With r2SCAN+D3(BJ)-ATM, we obtain for a (001) slab of In1 N3 Sc2 (space group Cmcm, no. 63) (d$_{slab}$ = 9.1 Å) an IP of 4.23 eV.
With DFT-PBEsol, we obtain for the (11-20) surface of Y2PtTe (space group R3m) (6.2 Å film) an IP of 3.41 eV.
With DFT-HSE06, we obtain for a (10$\bar{1}$1) slab of Ca3 N2 (space group P$\bar{3}$m1, no. 164) (d$_{slab}$ = 8.9 Å) an IP of 2.81 eV.
With TPSS, we obtain for a sheet of H1 Rh1 S2 (space group Pmn2$_1$, no. 31) (2 ML) an IP of 5.40 eV.
With DFT-HSE06, we obtain for a (100) slab of Ge1 Sc2 Te4 (space group I$\bar{4}$m2, no. 119) (d$_{slab}$ = 8.7 Å) an IP of 4.94 eV.
Calculations on a (10$\bar{1}$0) slab of As5 Ga6 Sb1 (space group P31m, no. 157) (d$_{slab}$ = 18.2 Å) with DFT (LDA) yield an IP of 4.94 eV.
Calculations on a (100) slab of perovskite LuGaO$_3$ (d$_{slab}$ = 11.0 Å) with DFT-r2SCAN yield an IP of 6.49 eV.
With N12-SX, we obtain for a sheet of Hf1 S6 Sn1 Ti1 (space group R3, no. 146) (1L) (remark: doubtful) an IP of 7.11 eV.
With HSE12s, we obtain for a sheet of SnPt2Se6 an IP of 6.36 eV.
Calculations on a sheet of Pt1 Se4 V1 with DFT-r2SCAN (remark: doubtful) yield an IP of 5.43 eV.
Calculations on a (101) slab of Br2 Cl4 K2 Mn1 (space group I4/mmm, no. 139) (d$_{slab}$ = 11.3 Å) with DFT-r2SCAN yield an IP of 6.68 eV.
With DFT-PBEsol, we obtain for a (11$\bar{2}$0) slab of Ba1 Ce1 N2 (space group P6$_3$/mmc, no. 194) (d$_{slab}$ = 7.3 Å) an IP of 2.00 eV.
With DFT-PBEsol, we obtain for the (111) surface of vacancy-ordered double perovskite Rb2ZrCl6 (space group Fm-3m) (11.7 Å film) an IP of 6.92 eV.
Calculations on a (11$\bar{2}$0) slab of Ag1 Cl1 (space group R3m, no. 160) (d$_{slab}$ = 10.4 Å) with MVS yield an IP of 6.79 eV. Experiment gives Ag1 Cl1 (Fm-3m) an ionisation energy of 6 eV (photoemission threshold).
With TASK, we obtain for the (010) surface of AlNbO4 (space group P21212) (7.4 Å film) an IP of 6.56 eV.
Calculations on a (11$\bar{2}$0) slab of As1 O6 Pb1 V1 (space group P312, no. 149) (d$_{slab}$ = 7.5 Å) with DFT-r2SCAN yield an IP of 7.12 eV.
With HISS+SOC, we obtain for a (001) slab of Cs1 I5 Rb4 (space group Immm, no. 71) (d$_{slab}$ = 13.0 Å) an IP of 5.87 eV.
With DFT-PBEsol, we obtain for a (100) slab of Ag1 Sc1 Se2 (space group P2$_1$2$_1$2$_1$, no. 19) (d$_{slab}$ = 4.0 Å) an IP of 5.80 eV.
Calculations on the (010) surface of InGaPAs (space group Pmm2) (18.3 Å film) with DFT-HSE06 yield an IP of 5.26 eV.
With HSE06+D3, we obtain for a sheet of Cd1 Cl1 I1 (space group P2$_1$/m, no. 11) (3 ML) an IP of 7.06 eV.
Calculations on a (11$\bar{2}$0) slab of Cd3 Mg1 Se3 Te1 (space group P3m1, no. 156) (d$_{slab}$ = 4.4 Å) with DFT-PBEsol yield an IP of 5.89 eV.
With DFT-PBEsol, we obtain for the (11-20) surface of ZnSe (space group R3m) (10.0 Å film) an IP of 5.72 eV. Experiment gives ZnSe (F-43m) an ionisation energy of 6.82 eV (vacuum-cleaved surface).
With DFT-r2SCAN, we obtain for the (010) surface of LaYO4 (space group Cm) (4.0 Å film) an IP of 4.68 eV.
With DFT-r2SCAN, we obtain for the (001) surface of SnN2 (space group Pa-3) (5.1 Å film) an IP of 4.33 eV.